Calculated properties

| crystal | case | method | conduction band minimum below the vacuum level [eV] |
|---|---|---|---|
| Sb2Te3 | sheet | BLYP | 4.38 |
| SnHfS4 | sheet, on the lattice of SnPtS4 | GGA-PBE | 6.10 |